Computed values

1. VTaO5 in P21/m: r2SCAN+rVV10 (remark: doubtful: it includes the strain energy of another functional's geometry) heat of formation -2.78 eV atom⁻¹
2. MoW6(110) slab in C2/m, 8.7 Å thick: PBEsol vacuum work function 4.65 eV
3. CrAl3Cd2S8 in R-3m: r2SCAN+rVV10 G_H 35.98 GPa, Hill-averaged Young's modulus 95.40 GPa, maximum local spin moment 2.757 μB, enthalpy of mixing ΔH_mix from the Fd-3m end members CdCr2S4 and CdAl2S4 -1.818 meV/atom, Hill-averaged Poisson ratio 0.326, longitudinal sound speed in the polycrystalline material 6.071 km/s
4. ordered PbS0.5Se0.5(11-20) slab in R-3m, 4.2 Å thick: PBE (remark: doubtful: it includes the strain energy of another functional's geometry) surface energy per unit area 0.24 J/m2
5. MoVO5 in P4/n, two-dimensional crystal, 2 ML: rVV10 DOS near E_F (about ±0.2 eV) 0.097 states/eV per atom, spin polarisation in the vicinity of the Fermi level 38.86 %, maximum local spin moment 0.586 μB
6. FeMgF4(100) slab in Cmmm, 10.0 Å thick: PBEsol maximum local spin moment 3.454 μB
7. Mn3Ge in P63/mmc, Ga substitutional on Ge, on 1 of 6 sublattice sites: MACE-MPA-0 (machine-learned potential) substitution energy E_sub 0.15 eV
8. PdPtGeSi in P21/m: PET-OMat-S (machine-learned potential) heat of formation -0.55 eV atom⁻¹
9. Al7P2As2Sb3 in Cm, Se substituting for As (site 1 of 2), 1 in 6: PBE (remark: doubtful) total magnetization of the cell 0.000 μB, maximum local spin moment 0.000 μB
10. SnTiS4 in P2/m, two-dimensional crystal, 2 ML: vdW-DF conduction band minimum below the vacuum level 6.53 eV
11. Sr2HfTiO6 in I4/m: PBEsol (remark: doubtful) directionally averaged hole effective mass (harmonic mean) 1.783 m0
12. CrSbS3 in P3m1: rev-vdW-DF2 heat of formation -0.36 eV atom⁻¹
13. TaSeS in R3m, two-dimensional crystal, 2 ML: PBE+D3(BJ) calculated bandgap energy 0.00 eV; vs measured: bulk TaSeS (phase not stated): band gap 0 eV (a metal, no gap)
14. ordered Ga0.625Al0.375N in Cm, In substitutional on Ga (site 3 of 4), on 1 of 10 sublattice sites: PBEsol lattice parameter a 10.30 Å, length of lattice vector b 6.353 Å, unit cell dimension c 7.536 Å, mean dopant-site bond length (CN = 4) 2.095 Å, relative variation of the volume per atom 2.066 %
15. Sc6B2TlSn in Fm-3m: LDA (remark: doubtful: it includes the strain energy of another functional's geometry) enthalpy of mixing ΔH_mix from the Pm-3m end members Sc3BSn and Sc3BTl -6.709 meV/atom
16. AlB2-type TiB2, neutral interstitial C, 24-atom simulation cell: PBEsol DOS near E_F (about ±0.4 eV) 0.189 states/eV per atom
17. PtTe in R-3m: PBEsol heat of formation -0.35 eV atom⁻¹
18. BiSbTe3, Mn substitutional on Bi in a sheet, on 1 of 4 sublattice sites: PBEsol total magnetization of the cell 4 μB, maximum local spin moment 3.506 μB
19. ordered Zn0.875Cd0.125S0.25Se0.25Te0.5 in Pm: PET-OMat-S (machine-learned potential) aggregate shear-wave velocity V_S 2.094 km/s, Debye temperature Θ_D from the average sound velocity 233.7 K
20. SbNbS4 in P-6m2, I substitutional on S (next to 3 Sb), on 1 of 16 sublattice sites: PBE+D3(BJ) DOS near E_F (about ±0.4 eV) 0.559 states/eV per atom
21. SrMg2N2 in P-3m1, (11-20) surface, 3.6 Å film: PBEsol (remark: doubtful: it includes the strain energy of another functional's geometry) surface energy per unit area 1.42 J/m2
22. GaAsP2 in Cm: PBE+D3(BJ) average layer-to-layer distance 5.695 Å
23. Al4CuPt(110) slab in Cmme, 8.9 Å thick: PBE mean distance to the closest neighbouring atom 2.522 Å, z_max − z_min of the slab's atomic positions 7.425 Å, separation of the closest pair of atoms 2.477 Å
24. ZnGeCSe in I212121, Ga substitutional on Ge, (100) biaxial strain ε_∥ = +3% (ordered-cell indexing), 25% Ga: r2SCAN calculated max. energy gap near E_F 0.459 eV, calculated HOMO-LUMO energy gap ΔE_HL 0.000 eV
25. Pt2Si in P31m, neutral Si-on-Pt antisite (4-fold site), 27-atom cell, Pt-rich: PBEsol defect formation energy 4.26 eV
26. In2ScY9N12 in C2/m: PBE directionally averaged hole effective mass (harmonic mean) 0.579 m0, enthalpy of mixing ΔH_mix from the R-3m end members Y3ScN4 and Y3InN4 6.980 meV/atom
27. LaYZr2O7 in Imma: r2SCAN heat of formation -3.85 eV atom⁻¹
28. MgAuCa6(100) slab in C2/m, 11.8 Å thick: PBEsol vacuum work function 1.61 eV
29. TiSiC2 in P3m1, P substitutional on C (site 8 of 8), on 1 of 24 sublattice sites: SevenNet-0 (machine-learned potential) substitution energy E_sub -0.87 eV
30. ordered In0.75Ga0.25Te in P3m1, neutral vacancy on the In sublattice (site 1 of 3), 32-atom simulation cell: PBE+D3(BJ) mean radial displacement of the defect's first coordination shell (positive outward) -0.665 Å, maximum atomic displacement in the host lattice 1.524 Å
31. ordered YTa0.5Nb0.5O4 in P2: r2SCAN heat of formation -3.56 eV atom⁻¹
32. MnZn in Pm-3m: LDA DOS near E_F (about ±0.4 eV) 0.607 states/eV per atom, spin polarisation in the vicinity of the Fermi level -48.98 %, maximum local spin moment 2.772 μB; vs measured: Mn0.50Zn0.50 (alloy, β1, CsCl type, Pm-3m): ordered moment 3.4 μB (for Mn, canted, total Mn moment, neutron diffraction)